First-principles data

Crystal & Symmetry & Method & Remark & Energy of mixing ΔE_mix (reference states: RbClF2 and RbIF2, both in space group R-3m) [meV/atom] \\
\hline
Rb3ICl2F6 & C2/m & HSE06 & doubtful: it includes the strain energy of another functional's geometry & 3.009 \\